Computed values

- fluorite-type cobalt disilicide, diffusion of cobalt-site copper via cobalt vacancies, path: the lowest for long-range travel: PBEsol (remark: a rival form or path lies close; not checked against measurements) migration barrier at a hydrostatic volume change of -1.5% 2.521 eV, migration barrier at a hydrostatic volume change of +1.5% 2.372 eV, migration barrier at -2% biaxial strain in the (001) plane in the most favourable orientation 2.525 eV, migration barrier at +2% biaxial strain in the (001) plane in the most favourable orientation 2.386 eV, migration barrier at -1% strain under uniaxial stress along [100] in the most favourable orientation 2.461 eV, migration barrier at +1% strain under uniaxial stress along [100] in the most favourable orientation 2.429 eV
- copper (Fm-3m), under uniaxial strain perpendicular to (111), in-plane lattice parameters fixed: r²SCAN true tensile stress (at 1.2% tensile strain) 3.24 GPa, true tensile stress (at 3% tensile strain) 7.55 GPa, true tensile stress (at 6% tensile strain) 13.4 GPa, true tensile stress (at 9% tensile strain) 17.8 GPa, true tensile stress (at 12% tensile strain) 20.9 GPa, true tensile stress (at 15% tensile strain) 22.9 GPa